HISS run on barium palladium telluride (BaPdTe) (P6₃/mmc, no. 194), strontium replacing barium, 1 of 8 replaced finished: computed widest gap near the Fermi level = 0.789 eV, computed gap between filled and empty levels = 0.789 eV
HSEsol run on Sc2MoGa5 (I4mm), neutral Mo vacancy, 32-atom cell finished: density of states within about 0.4 eV of the Fermi level = 0.325 states/eV per atom
DFT-LDA run on Au₃Cu intermetallic (Pm3̄m, no. 221), chromium replacing gold, with 4.17% chromium finished: density of states within about 0.4 eV of the Fermi level = 0.306 states/eV per atom, spin polarisation near the Fermi level = -0.05 %, net spin moment of the cell = 3.896 μB, largest spin moment on one atom = 3.423 μB
DFT (PBEsol) run on copper zirconium sulfide (Cu₂ZrS₃) (C2/m, no. 12), (001) surface, slab thickness = 19.2 Å finished: electron affinity = 4.40 eV
DFT (PBEsol) run on lanthanum hafnium niobium nitride (LaHfNbN₃) (P2₁/m, no. 11) finished: density of states within about 0.4 eV of the Fermi level = 0.334 states/eV per atom
r2SCAN meta-GGA run on A15 V₃Au, rhenium replacing vanadium, 1 of 24 replaced (remark: doubtful: the cells may be in different spin or electronic states, so their differences needn't come from the stated change) finished: substitution energy = -0.76 eV
r2SCAN meta-GGA run on A15 Mo₃Ge, indium replacing molybdenum, 1 of 24 replaced finished: lattice constant a = 4.957 Å, mean distance from the doped site to its 14 nearest neighbours = 2.918 Å, change in volume per atom = 1.397 %
DFT (PBEsol) run on LaNiRuGe2 (I-4m2) finished: computed band gap = 0.00 eV